Computed values

Calculations on a polar orthorhombic Hf0.5Zr0.5O2(111) thin film (space group Pca2_1) with platinum (111) top and bottom electrodes shorted together (6 cation planes thick, ordered alloy, fcc Pt strained to fit the film, abrupt single-domain model, polarization counted from cubic fluorite, with Si in place of all the outermost cations at its top interface) with PBEsol with a finer k-mesh on r2SCAN+rVV10 geometries (remark: not checked against measurements; an electrode reconstructed; an energy is sensitive to the k-mesh) yield an energy difference between the polarities (polarized up minus down) of 0.57 J/m².